Simulation summary

zinc-blende SiGe, complex formed by phosphorus incorporated on the germanium sublattice and antimony incorporated on the silicon sublattice (P(Ge)–Sb(Si)), an ordered alloy, charge +1, spin 1/2, about C3v symmetry, nucleus: Ge with 3 Si at 2.38 to 2.39 Å and 1 Sb at 2.61 Å, 4.43 Å from the atom with the most spin, mean of 3 alike | DD-PBE0 on HSE06 geometries (remark: the isotropic part lacks core polarization) | a_iso(⁷³Ge) -2.00 MHz | ⁷³Ge axial hyperfine parameter b (defined by A∥ = a + 2b) -1.76 MHz
diamond-cubic Ge in Fd-3m, Mn on Ge's site, at the measured lattice, charge -1, spin 2, about Cs symmetry, nucleus: Ge with 4 Ge at 2.43 to 2.45 Å, 4.04 Å from the atom with the most spin | DD-PBE0 on HSE06 geometries (remark: the isotropic part lacks core polarization) | a_iso(⁷³Ge) -4.49 MHz | ⁷³Ge axial hyperfine parameter b (defined by A∥ = a + 2b) -0.17 MHz